Simulation summary

When the $\mathrm{V_{Sb}}$ (q = 0) defect in ordered InAs$_{0.5}$Sb$_{0.5}$ [P-4m2, No. 115] (32-atom cell) is calculated with SCAN, the calculated HOMO-LUMO gap is 0.000 eV.
We ran DFT (PBEsol) on SC16 gallium arsenide [Pa-3, No. 205] and found that its calculated HOMO-LUMO gap is 0.000 eV.
We ran vdW-DF on the $\mathrm{Cd_{Al}}$ defect in Ga$_{2}$AlAsSb$_{2}$ [P3m1, No. 156] (1 in 4) and found that its calculated HOMO-LUMO gap is 0.000 eV.
We ran PBE+D3(BJ) on Sb substituting for Se (site 2 of 3) in In3GaSe3S [P3m1] (1 in 12) and found that its calculated HOMO-LUMO gap is 0.000 eV.
We ran DFT (PBEsol) on Sn substituting for As in In4AlGaP4As2 [P2] (1 in 4) and found that its calculated HOMO-LUMO gap is 0.000 eV.
When the $\mathrm{V_{S}}$ (q = 0) defect in ordered GaSe$_{0.75}$S$_{0.25}$ [P3m1, No. 156] (32-atom cell) is calculated with HSE06@PBE, the calculated HOMO-LUMO gap is 0.714 eV.
We ran hybrid DFT (HSE06) on a neutral K vacancy in K2MnV2O7 [P-421m] (24-atom cell) and found that its calculated HOMO-LUMO gap is 1.666 eV, its net spin magnetic moment per cell is 9 Bohr magnetons and its largest local magnetic moment (spin contribution) is 4.407 Bohr magnetons.
We ran DFT (PBEsol) on the $\mathrm{Ga_{As}}$ (q = 0) defect (next to 1 Ga and 3 In) in CuPt-type In$_{0.5}$Ga$_{0.5}$As (28-atom cell) and found that its calculated HOMO-LUMO gap is 0.000 eV.
When the $\mathrm{Se_{Sb}}$ defect (site 1 of 3) in BiSbTe$_{2}$ [P3m1, No. 156] (1 in 9) is calculated with r2SCAN+D3(BJ), the calculated HOMO-LUMO gap is 0.000 eV.
When nevskite (bismuth monoselenide) [P-3m1, No. 164] is calculated with r2SCAN+D3(BJ), the calculated HOMO-LUMO gap is 0.000 eV.
We ran HSEsol on the $\mathrm{As_{Ge}}$ defect (3-fold site) in SnSi$_{2}$CGe$_{2}$ [P3m1, No. 156] (under -2% of biaxial strain in the (0001) plane (on the ordered crystal's own axes), 1 in 8) and found that its calculated HOMO-LUMO gap is 0.000 eV.
When ordered InP$_{0.125}$Sb$_{0.875}$ [P1, No. 1] is calculated with HSE03, the calculated HOMO-LUMO gap is 0.198 eV.